First-principles data

According to HSE06 on r²SCAN geometries, an In atom (neighbours O at 2.08, 2.10, 2.10, 2.20, 2.25 and 2.26 Å; nearest metal Ga at 2.99 Å; 6.74 Å from the defect) at an O vacancy holding one H (charge 0; as H on metal; the missing O was bonded to 1 In, 2 Ga and 1 Zn; nearest metals Ga at 1.8 Å, Ga at 2.2 Å, In at 2.4 Å, Zn at 2.9 Å and Ga at 3.6 Å) in amorphous In-Ga-Zn-O (In:Ga:Zn = 2:3:1) (remark: not checked against measurements; a learned potential made the glass; it may ionize in a larger cell; this method's Ga and In couplings were 30 to 70% too small in two measured radicals; the isotropic part lacks core polarization; this form is never the stable one in HSE06) has an isotropic ¹¹⁵In hyperfine coupling of 161 MHz, a principal ¹¹⁵In hyperfine value (smallest in size) of 159 MHz, a principal ¹¹⁵In hyperfine value (middle in size) of 159 MHz and a principal ¹¹⁵In hyperfine value (largest in size) of 166 MHz.
According to LAK on r²SCAN geometries, an In atom (neighbours O at 2.11, 2.12, 2.16 and 2.21 Å; H at 1.92 Å; nearest metal Zn at 2.99 Å; 1.92 Å from the defect) at an O vacancy holding one H (charge 0; as H on metal; the missing O was bonded to 1 In, 1 Ga and 1 Zn; nearest metals In at 2.0 Å, Zn at 2.2 Å, Ga at 2.4 Å, Zn at 3.1 Å and Zn at 3.2 Å) in amorphous In-Ga-Zn oxide (In:Ga:Zn = 1:1:2) (remark: not checked against measurements; a learned potential made the glass; it may ionize in a larger cell; the isotropic part lacks core polarization; this form is never the stable one in HSE06) has an isotropic ¹¹⁵In hyperfine coupling of 1583 MHz, a principal ¹¹⁵In hyperfine value (smallest in size) of 1549 MHz, a principal ¹¹⁵In hyperfine value (middle in size) of 1550 MHz and a principal ¹¹⁵In hyperfine value (largest in size) of 1651 MHz.
At the LAK on r²SCAN geometries level, an In atom (neighbours O at 2.13, 2.16, 2.20, 2.21, 2.21 and 2.25 Å; nearest metal Zn at 3.03 Å; 6.15 Å from the defect) at an O vacancy holding one H (charge 0; as H on metal; the missing O was bonded to 1 In and 2 Ga; nearest metals Ga at 1.7 Å, Ga at 2.1 Å, In at 3.0 Å, Ga at 3.2 Å and Ga at 3.3 Å) in amorphous In-Ga-Zn-O (In:Ga:Zn = 1:4:1) (remark: not checked against measurements; a learned potential made the glass; it may ionize in a larger cell; the isotropic part lacks core polarization; this form is never the stable one in HSE06) shows an isotropic ¹¹⁵In hyperfine coupling of 101 MHz, a principal ¹¹⁵In hyperfine value (smallest in size) of 99.0 MHz, a principal ¹¹⁵In hyperfine value (middle in size) of 99.0 MHz and a principal ¹¹⁵In hyperfine value (largest in size) of 103 MHz.
According to r2SCAN, an In atom (neighbours O at 2.02, 2.05, 2.10 and 2.13 Å; H at 2.25 Å; nearest metal Zn at 2.97 Å; 2.25 Å from the defect) at an O vacancy with one H 2.5 Å away (charge 0; as H on metal; the missing O was bonded to 3 In and 1 Zn; the metals nearest to the vacant site are In at 2.0 Å, In at 2.4 Å, In at 2.5 Å, In at 2.5 Å and Zn at 3.7 Å) in amorphous In-Zn mixed oxide with a molar In-to-Zn ratio of 5:1 (remark: not checked against measurements; a learned potential made the glass; it may ionize in a larger cell; this method's Ga and In couplings were 30 to 70% too small in two measured radicals; the isotropic part lacks core polarization; this form is never the stable one in HSE06) has an isotropic ¹¹⁵In hyperfine coupling of 62.5 MHz, a principal ¹¹⁵In hyperfine value (smallest in size) of 56.9 MHz, a principal ¹¹⁵In hyperfine value (middle in size) of 57.2 MHz and a principal ¹¹⁵In hyperfine value (largest in size) of 73.5 MHz.
At the HSE06 on r²SCAN geometries level, an In atom (neighbours O at 2.05, 2.09 and 2.14 Å; nearest metal Zn at 3.14 Å; 1.86 Å from the defect) with the most spin in its sphere at an O vacancy with one H 4.2 Å away (charge 0; as H on metal; the missing O was bonded to 1 In and 2 Ga; the metals nearest to the vacant site are In at 1.9 Å, Zn at 2.0 Å, In at 2.4 Å, In at 2.5 Å and Ga at 3.4 Å) in amorphous In-Ga-Zn oxide (In:Ga:Zn = 4:1:1) (remark: not checked against measurements; a learned potential made the glass; the structure isn't a minimum in HSE06; this method's Ga and In couplings were 30 to 70% too small in two measured radicals; the isotropic part lacks core polarization; this form is never the stable one in HSE06) shows an isotropic ¹¹⁵In hyperfine coupling of 3703 MHz, a principal ¹¹⁵In hyperfine value (smallest in size) of 3598 MHz, a principal ¹¹⁵In hyperfine value (middle in size) of 3606 MHz and a principal ¹¹⁵In hyperfine value (largest in size) of 3906 MHz.
At the r2SCAN level, an In atom (neighbours O at 2.13, 2.13, 2.15, 2.33 and 2.46 Å; nearest metal Ga at 2.93 Å; 1.96 Å from the defect) with the most spin in its sphere at an O vacancy (charge +1; the missing O was bonded to 2 In and 1 Ga; nearest metals In at 2.0 Å, Ga at 2.0 Å, In at 2.0 Å, In at 3.5 Å and In at 3.9 Å) in amorphous In-Ga mixed oxide with a molar In-to-Ga ratio of 2:1 (remark: not checked against measurements; a learned potential made the glass; the structure isn't a minimum in HSE06; it may ionize in a larger cell; this method's Ga and In couplings were 30 to 70% too small in two measured radicals; the isotropic part lacks core polarization; this form is never the stable one in HSE06) shows an isotropic ¹¹⁵In hyperfine coupling of 1939 MHz, a principal ¹¹⁵In hyperfine value (smallest in size) of 1890 MHz, a principal ¹¹⁵In hyperfine value (middle in size) of 1892 MHz and a principal ¹¹⁵In hyperfine value (largest in size) of 2035 MHz.
At the r2SCAN level, an In atom (neighbours O at 2.00, 2.05, 2.07 and 2.08 Å; nearest metal Ga at 3.17 Å; 2.9 Å from the defect) at an O vacancy holding one H (charge 0; as H on metal; the missing O was bonded to 2 In and 1 Zn; nearest metals Zn at 1.9 Å, In at 1.9 Å, In at 2.9 Å, In at 2.9 Å and Ga at 3.2 Å) in amorphous In-Ga-Zn-O (In:Ga:Zn = 4:2:3) (remark: not checked against measurements; a learned potential made the glass; this method's Ga and In couplings were 30 to 70% too small in two measured radicals; the isotropic part lacks core polarization; this form is never the stable one in HSE06) shows an isotropic ¹¹⁵In hyperfine coupling of -29.3 MHz, a principal ¹¹⁵In hyperfine value (smallest in size) of -28.6 MHz, a principal ¹¹⁵In hyperfine value (middle in size) of -28.8 MHz and a principal ¹¹⁵In hyperfine value (largest in size) of -30.7 MHz.
At the LAK on r²SCAN geometries level, an In atom (neighbours O at 2.00, 2.08, 2.09, 2.15 and 2.59 Å; nearest metal Zn at 3.06 Å; 3.72 Å from the defect) at an O vacancy (charge +1; the missing O was bonded to 3 In; nearest metals In at 2.2 Å, In at 2.3 Å, In at 2.8 Å, Zn at 3.6 Å and In at 3.7 Å) in amorphous In-Ga-Zn-O (In:Ga:Zn = 10:1:1) (remark: not checked against measurements; a learned potential made the glass; it may ionize in a larger cell; the isotropic part lacks core polarization; this form is never the stable one in HSE06) shows an isotropic ¹¹⁵In hyperfine coupling of 57.6 MHz, a principal ¹¹⁵In hyperfine value (smallest in size) of 56.6 MHz, a principal ¹¹⁵In hyperfine value (middle in size) of 57.5 MHz and a principal ¹¹⁵In hyperfine value (largest in size) of 58.7 MHz.
According to LAK on r²SCAN geometries, an In atom (neighbours O at 2.07, 2.08, 2.20 and 2.23 Å; nearest metal Zn at 3.19 Å; 2.08 Å from the defect) with the most spin in its sphere at an O vacancy holding one H (charge 0; as H on metal; the missing O was bonded to 2 In and 2 Zn; nearest metals Zn at 2.0 Å, In at 2.1 Å, In at 2.1 Å, Zn at 3.2 Å and Zn at 3.5 Å) in amorphous In-Ga-Zn oxide (In:Ga:Zn = 5:1:3) (remark: not checked against measurements; a learned potential made the glass; it may ionize in a larger cell; the isotropic part lacks core polarization; this form is never the stable one in HSE06) has an isotropic ¹¹⁵In hyperfine coupling of 3333 MHz, a principal ¹¹⁵In hyperfine value (smallest in size) of 3249 MHz, a principal ¹¹⁵In hyperfine value (middle in size) of 3253 MHz and a principal ¹¹⁵In hyperfine value (largest in size) of 3496 MHz.
At the HSE06 on r²SCAN geometries level, an In atom (neighbours O at 2.02, 2.03, 2.12, 2.15 and 2.44 Å; nearest metal In at 3.17 Å; 4.7 Å from the defect) at an O vacancy holding one H (charge 0; as H on metal; the missing O was bonded to 2 In and 2 Zn; nearest metals Zn at 1.8 Å, In at 2.1 Å, Zn at 2.5 Å, In at 2.5 Å and Zn at 3.7 Å) in amorphous In-Ga-Zn-O (In:Ga:Zn = 3:1:1) (remark: not checked against measurements; a learned potential made the glass; it may ionize in a larger cell; this method's Ga and In couplings were 30 to 70% too small in two measured radicals; the isotropic part lacks core polarization; this form is never the stable one in HSE06) shows an isotropic ¹¹⁵In hyperfine coupling of 106 MHz, a principal ¹¹⁵In hyperfine value (smallest in size) of 102 MHz, a principal ¹¹⁵In hyperfine value (middle in size) of 103 MHz and a principal ¹¹⁵In hyperfine value (largest in size) of 115 MHz.
At the LAK on r²SCAN geometries level, an In atom (neighbours O at 2.14, 2.15, 2.25 and 2.43 Å; nearest metal Zn at 2.86 Å; 3.22 Å from the defect) with the most spin in its sphere at an O vacancy holding one H (charge 0; as H on metal; the missing O was bonded to 2 In and 2 Zn; nearest metals Zn at 1.7 Å, Zn at 1.8 Å, Ga at 2.7 Å, In at 2.7 Å and Ga at 3.3 Å) in a-InGaZnO4 cooled at a rate of 270 × 10¹² K/s (remark: not checked against measurements; a learned potential made the glass; it may ionize in a larger cell; the isotropic part lacks core polarization; this form is never the stable one in HSE06) shows an isotropic ¹¹⁵In hyperfine coupling of 7036 MHz, a principal ¹¹⁵In hyperfine value (smallest in size) of 6969 MHz, a principal ¹¹⁵In hyperfine value (middle in size) of 6984 MHz and a principal ¹¹⁵In hyperfine value (largest in size) of 7156 MHz.
According to HSE06 on r²SCAN geometries, an In atom (neighbours O at 2.03, 2.10, 2.12 and 2.20 Å; nearest metal Zn at 2.86 Å; 1.77 Å from the defect) with the most spin in its sphere at an O vacancy with one H 3.3 Å away (charge 0; as H on metal; the missing O was bonded to 4 Zn; the metals nearest to the vacant site are In at 1.8 Å, Zn at 2.0 Å, Zn at 2.1 Å, In at 2.5 Å and Zn at 3.4 Å) in amorphous In-Zn oxide (In:Zn = 1:5) (remark: not checked against measurements; a learned potential made the glass; it may ionize in a larger cell; this method's Ga and In couplings were 30 to 70% too small in two measured radicals; the isotropic part lacks core polarization; this form is never the stable one in HSE06) has an isotropic ¹¹⁵In hyperfine coupling of 1189 MHz, a principal ¹¹⁵In hyperfine value (smallest in size) of 1114 MHz, a principal ¹¹⁵In hyperfine value (middle in size) of 1115 MHz and a principal ¹¹⁵In hyperfine value (largest in size) of 1337 MHz.
According to LAK on r²SCAN geometries, the metal with the most spin at an O vacancy holding one H (charge 0; with one electron trapped on metals) in amorphous In-Ga-Zn oxide (In:Ga:Zn = 1:1:4) (remark: not checked against measurements; a learned potential made the glass; the isotropic part lacks core polarization; such forms are almost never the stable ones; some sites may ionize in a larger cell; some sites have a separate and much higher structure than the next lower charge's) has an isotropic ¹¹⁵In hyperfine coupling (mean over 4 sites where that is In) of 5412 MHz, an isotropic ¹¹⁵In hyperfine coupling (lowest of 4 sites where that is In) of 2395 MHz, an isotropic ¹¹⁵In hyperfine coupling (highest of 4 sites where that is In) of 7602 MHz, a scatter (1σ) of the isotropic ¹¹⁵In hyperfine coupling (over 4 sites where that is In) of 2281 MHz, an isotropic ⁶⁹Ga hyperfine coupling (mean over 5 sites where that is Ga) of 1894 MHz and an isotropic ⁶⁹Ga hyperfine coupling (lowest of 5 sites where that is Ga) of 1222 MHz.
At the HSE06 on r²SCAN geometries level, an In atom (neighbours O at 2.08, 2.12, 2.13, 2.19 and 2.28 Å; nearest metal In at 3.29 Å; 4.27 Å from the defect) at an O vacancy with one H 2.6 Å away (charge 0; as H on metal; the missing O was bonded to 3 In and 1 Zn; the metals nearest to the vacant site are In at 1.8 Å, Zn at 1.9 Å, In at 2.2 Å, In at 2.7 Å and In at 3.4 Å) in amorphous In-Zn mixed oxide with a molar In-to-Zn ratio of 2:1 (remark: not checked against measurements; a learned potential made the glass; the structure isn't a minimum in HSE06; it may ionize in a larger cell; this method's Ga and In couplings were 30 to 70% too small in two measured radicals; the isotropic part lacks core polarization; this form is never the stable one in HSE06) shows an isotropic ¹¹⁵In hyperfine coupling of 93.0 MHz, a principal ¹¹⁵In hyperfine value (smallest in size) of 91.0 MHz, a principal ¹¹⁵In hyperfine value (middle in size) of 92.0 MHz and a principal ¹¹⁵In hyperfine value (largest in size) of 96.0 MHz.